We ran MEAM (force field) on the orthorhombic TiV5(100) surface (space group Cmmm) (4.3 Å slab) and found that its surface energy σ is 2.21 J m-2. We ran r2SCAN+SOC on the orthorhombic Pb3S2Se(001) surface (space group Immm) (12.7 Å slab) (remark: doubtful: it includes the strain energy of another functional's geometry) and found that its surface energy σ is 0.29 J m-2. When the (100) surface of La3Al2Sn2 (space group Immm) (8.8 Å film) is calculated with DFT (PBEsol), the surface energy σ is 1.09 J m-2. We ran vdW-DF-cx on the rhombohedral Ta3Mo4(0001) surface (space group R-3m) (19.5 Å slab) (remark: doubtful: it includes the strain energy of another functional's geometry) and found that its surface energy σ is 3.91 J m-2. When the tetragonal BZrN2Cl(100) surface (space group I-4m2) (5.9 Å slab) is calculated with DFT (LDA) (remark: doubtful: it includes the strain energy of another functional's geometry), the surface energy σ is 0.96 J m-2. When the (010) surface of Cd3SSe2 (space group Cc) (6.4 Å film) is calculated with HISS (remark: doubtful: it includes the strain energy of another functional's geometry), the surface energy σ is 0.43 J m-2. When the tetragonal BaAu3Si(100) surface (space group I4mm) (9.3 Å slab) is calculated with TM (remark: doubtful: it includes the strain energy of another functional's geometry), the surface energy σ is 0.94 J m-2. When the monoclinic InGa4Al(100) surface (space group C2/m) (10.2 Å slab) is calculated with DFT (PBEsol), the surface energy σ is 0.63 J m-2. We ran DFT (PBEsol) on the (100) surface of CdHgS2 (space group P-4m2) (18.6 Å film) and found that its surface energy σ is 0.34 J m-2. When the monoclinic Zr2Mo3Ge4(100) surface (space group P21/c) (12.8 Å slab) is calculated with vdW-DF2 (remark: doubtful: it includes the strain energy of another functional's geometry), the surface energy σ is 1.09 J m-2. When the trigonal InSnBi(11-20) surface (space group P3m1) (6.8 Å slab) is calculated with DFT (PBEsol), the surface energy σ is 0.37 J m-2. We ran DFT (r2SCAN) on the orthorhombic IrNi5(010) surface (space group Amm2) (5.1 Å slab) and found that its surface energy σ is 2.47 J m-2. When the bcc elemental tantalum(001) surface (4.9 Å slab) is calculated with DFT (r2SCAN), the surface energy σ is 2.68 J m-2. Experiment gives Ta (bcc, Im-3m) a mean surface energy of 2.9 J/m² (best value, extrapolated to 0 K). We ran DFT (r2SCAN) on the (110) surface of ScAuZnIn (space group F-43m) (9.4 Å film) and found that its surface energy σ is 0.95 J m-2. We ran PET-OMat-S (machine-learned potential) on the (100) surface of ZrFe4Si2 (space group P42/mnm) (10.3 Å film) and found that its surface energy σ is 2.54 J m-2. When the (010) surface of V9W (space group P21/m) (8.4 Å film) is calculated with hybrid DFT (HSE06) (remark: doubtful: it includes the strain energy of another functional's geometry), the surface energy σ is 2.71 J m-2. We ran EAM (force field) on the tetragonal NiCu2Al(100) surface (space group I-4m2) (3.6 Å slab) and found that its surface energy σ is 1.51 J m-2. We ran hybrid DFT (HSE06) on the tetragonal TiNbGe(100) surface (space group I4/mmm) (11.2 Å slab) (remark: doubtful: it includes the strain energy of another functional's geometry) and found that its surface energy σ is 2.34 J m-2. We ran PET-OMat-S+D3(BJ) (machine-learned potential) on the orthorhombic Ag2GeTe3(110) surface (space group Cmc21) (6.6 Å slab) and found that its surface energy σ is 0.37 J m-2. When the (001) surface of CaGa2Sn (space group Pnma) (11.3 Å film) is calculated with HISS (remark: doubtful: it includes the strain energy of another functional's geometry), the surface energy σ is 0.58 J m-2. When the orthorhombic V3Mo(001) surface (space group Cmcm) (6.4 Å slab) is calculated with r2SCAN+D3(BJ), the surface energy σ is 3.31 J m-2. We ran HISS on the γ-SrRh2As2(101) surface (7.6 Å slab) (remark: doubtful: it includes the strain energy of another functional's geometry) and found that its surface energy σ is 0.73 J m-2. We ran DFT (r2SCAN) on the (101) surface of Ra2TeH2 (space group I4/mmm) (8.5 Å film) and found that its surface energy σ is 0.47 J m-2. We ran r2SCAN+SOC on the orthorhombic Ta5W(010) surface (space group Cmmm) (13.9 Å slab) and found that its surface energy σ is 2.65 J m-2.